Calculations on BaSrZnO₂Br₂ (Cm) with DFT (PBEsol) yield a G_H of 18.64 GPa, an E_VRH of 48.60 GPa, a highest Gamma-point phonon wavenumber of the calculated cell of 681.5 cm⁻¹, an energy of mixing ΔE_mix (reference states: Ba₂ZnO₂Br₂ and Sr₂ZnO₂Br₂, both in space group C2/m) of 5.709 meV atom⁻¹, a ν (Hill average) of 0.303 and a polycrystalline longitudinal elastic wave velocity v_l of 3.624 km s⁻¹. Calculations on In₃PAs₂ (Imm2) with GFN1-xTB (tight binding) yield a G_H of 16.53 GPa, an E_VRH of 45.25 GPa, a ν (Hill average) of 0.369, an estimated Vickers hardness (empirical correlation) of 2.495 GPa, a polycrystalline longitudinal elastic wave velocity v_l of 3.881 km s⁻¹ and a polycrystalline transverse sound velocity of 1.768 km s⁻¹. Calculations on Mg₃HgS₃Te (Pmm2) with PET-MAD-S 1.6 (machine-learned potential) yield a G_H of 18.93 GPa, an E_VRH of 50.64 GPa, a ν (Hill average) of 0.338, a polycrystalline longitudinal elastic wave velocity v_l of 4.393 km s⁻¹, a polycrystalline transverse sound velocity of 2.174 km s⁻¹ and an elastic Debye temperature θ_D of 245.9 K. Calculations on RbNaMgSe2 (I-4m2) with PET-OMat-S (machine-learned potential) yield a G_H of 6.92 GPa, an E_VRH of 18.47 GPa, a C11 of 48.25 GPa, a C12 of 8.16 GPa, a C13 of 6.49 GPa and a C33 of 31.67 GPa. With PET-MAD-S 1.6 (machine-learned potential), we obtain for CsClF₂ (Pnnm) a G_H of 5.86 GPa, an E_VRH of 15.26 GPa, a ν (Hill average) of 0.303, a polycrystalline longitudinal elastic wave velocity v_l of 2.519 km s⁻¹, a polycrystalline transverse sound velocity of 1.340 km s⁻¹ and an elastic Debye temperature θ_D of 150.0 K. Calculations on YAgPb₂S₄ (P2/m) with DFT-LDA yield a G_H of 29.75 GPa, an E_VRH of 78.99 GPa, a ν (Hill average) of 0.328, a polycrystalline longitudinal elastic wave velocity v_l of 4.093 km s⁻¹ and a polycrystalline transverse sound velocity of 2.073 km s⁻¹. Calculations on WTa2Mo6 (P-31m) with EAM (force field) yield a G_H of 113.5 GPa, an E_VRH of 298.0 GPa, a C11 of 414.8 GPa, a C12 of 187.6 GPa, a C13 of 188.4 GPa and a C33 of 422.6 GPa. Calculations on VMnCd (I4mm) with MACE-MPA-0 (machine-learned potential) yield a G_H of 56.21 GPa, an E_VRH of 141.0 GPa, a C11 of 161.1 GPa, a C12 of 69.60 GPa, a C13 of 69.48 GPa and a C33 of 126.0 GPa.